Computed values

rocksalt lead monotelluride(001), 6.4 Å thin film | DFT-PBEsol | ionization potential: 4.48 eV; vs observed: PbTe (Fm-3m): ionisation energy = 4.9 eV (photoemission threshold)